{"compound": "La2CdPtO6", "space_group": "R-3, rhombohedral", "method": "B3LYP", "computed VBM–CBM gap [eV]": 3.81}
{"compound": "Ti2TaNbNi2Al10", "space_group": "I4/mmm", "method": "HSE06", "computed VBM–CBM gap [eV]": 0.00}
{"compound": "CsBrF2", "space_group": "R-3m, rhombohedral", "system": "using the RbBrF2 cell parameters", "method": "DD-RSH-CAM", "computed VBM–CBM gap [eV]": 7.72}
{"compound": "Mn3STe2", "space_group": "P3m1, trigonal", "method": "HSE06", "remark": "doubtful", "computed VBM–CBM gap [eV]": 0.91}
{"compound": "Pt4ZrSTe9", "space_group": "Cm, monoclinic", "system": "using the Hf4ZrSTe9 cell parameters", "method": "HSE06", "computed VBM–CBM gap [eV]": 0.00}
{"compound": "Ag2CrS2F", "space_group": "P-3m1, trigonal", "system": "magnetic configuration: parallel", "method": "M06-SX", "computed VBM–CBM gap [eV]": 1.54}
{"compound": "MnSn2", "space_group": "I4/mcm, tetragonal", "system": "biaxially strained by +1.2% in the (110) plane", "method": "PBEsol+DMFT", "computed VBM–CBM gap [eV]": 0.00}
{"compound": "Sn3Ge2SiN8", "space_group": "R3m, rhombohedral", "system": "-0.5% axial strain in the [1-100] direction", "method": "r²SCAN", "computed VBM–CBM gap [eV]": 1.16}
{"compound": "LiBa2AuAs2", "space_group": "P-6m2, hexagonal", "method": "HSE06", "computed VBM–CBM gap [eV]": 0.00}
{"compound": "cubic BaPbO3", "space_group": "Pm-3m, cubic", "method": "HISS", "remark": "doubtful", "computed VBM–CBM gap [eV]": 0.29}
{"compound": "RhCo3Ni2Cu6", "space_group": "I4/mmm, tetragonal", "method": "HISS", "computed VBM–CBM gap [eV]": 0.00}
{"compound": "SrSnZr2O6", "space_group": "R3, rhombohedral", "system": "external pressure of 4 GPa", "method": "HSE06", "computed VBM–CBM gap [eV]": 3.76}
{"compound": "BaIrPb", "space_group": "P4/nmm, tetragonal", "method": "SOGGA", "computed VBM–CBM gap [eV]": 0.00}
{"compound": "1T-MoS2", "system": "external pressure of 2 GPa", "method": "HSE06", "computed VBM–CBM gap [eV]": 0.00}
{"compound": "TaWCr2C4", "space_group": "C2/m, monoclinic", "system": "using the TaWV2C4 cell parameters", "method": "r²SCAN", "computed VBM–CBM gap [eV]": 0.00}
{"compound": "ScMn2", "space_group": "Fd-3m", "method": "HISS", "computed VBM–CBM gap [eV]": 0.00}